First-principles data

DFT (PBE) gives Au on the Zn site in cubic ZnBa2TeO6 (Fm-3m, No. 225) (1 out of 4) a calculated HOMO-LUMO energy gap ΔE_HL of 0.000 eV.
MS2 predicts that CuAu-ordered In0.5Ga0.5Sb has a calculated HOMO-LUMO energy gap ΔE_HL of 0.077 eV.
DFT (PBEsol) gives a neutral Sn-on-Si antisite (site 2 of 4) in SnSi7 (P-4m2) (32-atom cell) a calculated HOMO-LUMO energy gap ΔE_HL of 0.000 eV.
hybrid DFT (HSE06) gives a neutral Se vacancy (site 1 of 3) in Ta2Se5 (Pbam) (28-atom cell) (remark: doubtful: the moment doesn't fit the electron count, so bands are partly filled on this k-mesh) a calculated HOMO-LUMO energy gap ΔE_HL of 0.000 eV, a total spin moment m_s of the cell of 1 μ_B and a max. atomic spin moment m_s of 0.166 μ_B.
DFT (PBEsol) gives a neutral Pb-on-Si antisite (next to 3 Ge and 1 Pb) in SnPb2Si3Ge6 (P31m) (36-atom cell) a calculated HOMO-LUMO energy gap ΔE_HL of 0.000 eV.
RPBE gives triclinic Mg4Ca2AsN3 (P1, No. 1) a calculated HOMO-LUMO energy gap ΔE_HL of 0.220 eV.
hybrid DFT (HSE06) gives C on the N site (site 1 of 5) in orthorhombic In2Sc2YN5 (Imm2, No. 44) (1 out of 15) a calculated HOMO-LUMO energy gap ΔE_HL of 0.691 eV, a total spin moment m_s of the cell of 1 μ_B and a max. atomic spin moment m_s of 0.504 μ_B.
r²SCAN+rVV10 gives neutral antisite Se on the Mo sublattice (next to 3 Se and 3 Te) in trigonal ordered MoSe0.5Te1.5 (P3m1, No. 156) (cell size N_atoms = 24) a calculated HOMO-LUMO energy gap ΔE_HL of 0.000 eV.
hybrid DFT (HSE06) predicts that vanadium on the W site in 2H-tungsten diselenide (25% V doping, -0.5% biaxial strain in the (0001) plane) has a calculated HOMO-LUMO energy gap ΔE_HL of 0.427 eV, a total spin moment m_s of the cell of 1 μ_B and a max. atomic spin moment m_s of 1.134 μ_B.
optB88-vdW predicts that Hf on the Zr site in tetragonal ZrGeTe (P4/nmm, No. 129) (6.25% Hf-doped) has a calculated HOMO-LUMO energy gap ΔE_HL of 0.000 eV.
HSE06+D3(BJ) gives Ge on the Al site (site 1 of 5) in trigonal Al5InN6 (P3m1, No. 156) (20% Ge-doped) a calculated HOMO-LUMO energy gap ΔE_HL of 0.000 eV.
DFT (r2SCAN) gives As on the S site in hexagonal Zr2N2S (P6_3/mmc, No. 194) (25% As-doped) a calculated HOMO-LUMO energy gap ΔE_HL of 0.000 eV.
DFT (PBEsol) gives the neutral O self-interstitial in rhombohedral VTiO3 (R3c, No. 161) (cell size N_atoms = 40) (remark: not the ground state; doubtful: the moment doesn't fit the electron count, so bands are partly filled on this k-mesh) a calculated HOMO-LUMO energy gap ΔE_HL of 0.000 eV.
r²SCAN+rVV10 predicts that As on the Se site in hexagonal MoSSe (P-6m2, No. 187) (doped at 1 in 8, biaxially strained by +2% in the (0001) plane) has a calculated HOMO-LUMO energy gap ΔE_HL of 0.000 eV.
r²SCANh predicts that trigonal PtIrCs4F12 (P-3m1, No. 164) has a calculated HOMO-LUMO energy gap ΔE_HL of 1.736 eV and a max. atomic spin moment m_s of 0.555 μ_B.
DFT (PBEsol) gives rhombohedral tin(II) telluride (R-3m, No. 166) (ε_biaxial = +0.75%, strain plane (0001)) a calculated HOMO-LUMO energy gap ΔE_HL of 0.000 eV.
DFT (PBEsol) predicts that Zr on the Nb site (site 4 of 4) in orthorhombic Nb4Ta2AsP5 (Imm2, No. 44) (25% Zr-doped) has a calculated HOMO-LUMO energy gap ΔE_HL of 0.000 eV.
B3LYP gives N on the O site in ilmenite cadmium titanate (R-3, No. 148) (16.7% N-doped) a calculated HOMO-LUMO energy gap ΔE_HL of 2.109 eV, a total spin moment m_s of the cell of 1 μ_B and a max. atomic spin moment m_s of 0.547 μ_B.
DFT (r2SCAN) predicts that S on the P site in orthorhombic ordered In0.5Ga0.5P0.5As0.5 (Pmm2, No. 25) (1 out of 8) has a calculated HOMO-LUMO energy gap ΔE_HL of 0.000 eV.
r²SCAN+rVV10 gives Sc on the Ti site in a sheet of SnTi3S8 (1 out of 9) a calculated HOMO-LUMO energy gap ΔE_HL of 0.000 eV.
DFT (PBEsol) predicts that a neutral Hg-on-Zn antisite in HgZn2Sn3P6 (P-4m2) (24-atom cell) has a calculated HOMO-LUMO energy gap ΔE_HL of 0.000 eV.
hybrid DFT (HSE06) gives hexagonal ordered W0.5Mo0.5STe (P-6m2, No. 187) (at a (0001) biaxial strain of -1.6%, indices referred to the ordered structure's axes) a calculated HOMO-LUMO energy gap ΔE_HL of 0.000 eV.
revTPSS gives Sn on the Ga site (site 1 of 2) in trigonal GaIn2N3 (P3m1, No. 156) (1 out of 6) a calculated HOMO-LUMO energy gap ΔE_HL of 0.000 eV.
HSEsol predicts that monoclinic ordered In0.6Ga0.4As0.6Sb0.4 (Cm, No. 8) has a calculated HOMO-LUMO energy gap ΔE_HL of 0.030 eV.